formula & system & functional & remark & log10(k$_{rev}$/s⁻¹) with zero-point energy correction at 125 °C & log10(k$_{rev}$/s⁻¹) with zero-point energy correction at 400 °C \\
\hline
Si3≡Si• dangling bond near the HfO$_2$/Si(001) interface & 0.7 Å into the Si from interface 2, the lower (001) face of Si against HfO2, total charge 0, reaction: Si• + HF → Si-F + H & HSE06 + transition-state theory with a kT/h prefactor & one path at one site in one model; the released atom ends up bonded, not free; more than one step, with one saddle converged; a carrier stays in the bands, so the reacting atoms have another charge; not checked against measurements & 0.0 & 5.5 \\
SiO$_2$ on Si$_{0.5}$Ge$_{0.5}$(001) pseudomorphic to Si & Si dangling bond (backed by two Si and one Ge, a centre of the Pb family) near the interface, 0.9 Å into the Si0.5Ge0.5 from interface 1, total charge 0, reaction: Si-H → bare Si + H in a nearby bond & r2SCAN + transition-state theory with a kT/h prefactor & one path at one site in one model; more than one step, with one saddle converged; the products have a lower arrangement; the same calculation in HSE06 missed its lab check & 6.3 & 9.3 \\
V_O close to the interface of SiO$_2$ with unstrained Si$_{0.25}$Ge$_{0.75}$(001) & 0.1 Å into the Si0.25Ge0.75 from interface 1, total charge +1, reaction: Si-H-Si → Si-Si + H on a nearby anion & HISS + transition-state theory with a kT/h prefactor & one path at one site in one model; the products have a lower arrangement; not checked against measurements & -3.4 & 3.5 \\
SiO2 on Si(110) & Si dangling bond (backed by three Si, a centre of the Pb family) near the interface, 0.9 Å into the Si from interface 1, total charge 0, reaction: Si• + H2S → Si-SH + H & HSE06 + transition-state theory with a kT/h prefactor & one path at one site in one model; the bonds that change differ from those named; the released atom ends up bonded, not free; the products have a lower arrangement; not checked against measurements & 7.2 & 9.8 \\
near-interface Al-O bond (regular, non-defective) in the Al$_2$O$_3$/In$_{0.5}$Ga$_{0.5}$As(001) stack with the As-terminated substrate & 1.0 Å into the amorphous Al2O3 from interface 1, the upper As-terminated (001) face of In0.5Ga0.5As against Al2O3, total charge 0, reaction: Al-O + NH3 → Al-NH2 + H-O & HSE06 + transition-state theory with a kT/h prefactor & one path at one site in one model; the bonds that change differ from those named; an end point may not be fully relaxed; the products have a lower arrangement; not checked against measurements & 9.5 & 11.1 \\
SiO$_2$ on Si$_{0.75}$Ge$_{0.25}$(001) pseudomorphic to Si & Si dangling bond (backed by two Si and one Ge, a centre of the Pb family) near the interface, 0.9 Å into the Si0.75Ge0.25 from interface 1, total charge 0, reaction: Si-H + H2S → Si-SH + H2 & r2SCAN + transition-state theory with a kT/h prefactor & one path at one site in one model; the products have a lower arrangement; not checked against measurements & 0.5 & 5.8 \\
a Si dangling bond (backed by three C) near the interface of SiO2 on 4H-SiC(1-100) & 0.2 Å into the 4H-SiC from interface 1, total charge 0, reaction: Si• + HF → Si-F + H & HISS + transition-state theory with a kT/h prefactor & one path at one site in one model; the released atom ends up bonded, not free; a higher saddle may be missing; the products have a lower arrangement; not checked against measurements & 2.2 & 6.8 \\
Ge3≡Ge• dangling bond near the GeO$_2$/Ge(001) interface & 0.9 Å into the Ge from interface 1, total charge 0, reaction: Ge-Cl + H2O → Ge-OH + HCl & RPBE + transition-state theory with a kT/h prefactor & one path at one site in one model; the products have a lower arrangement; not checked against measurements & 10.0 & 11.4 \\